Within transition-state theory on optB88-vdW//r2SCAN+rVV10, MoO2Br2 adsorbed on a full inhibitor layer of bis(dimethylamino)dimethylsilane (bound by SiMe2(NMe2)2 + H* → SiC4H12N* + C2H7N; 2.1 per nm²) on amorphous SiO2 film surface with an areal OH density of 4.1/nm² (1.45 nm² surface unit cell, gas-phase pressure of 10 Pa) (remark: not checked against measurements; one patch of a glass that a learned potential made; the slab has a lower form; with estimated vibrations) is found to have a log10 of the equilibrium fractional coverage by the intact molecule at 400 °C, ignoring reactions of -7.9.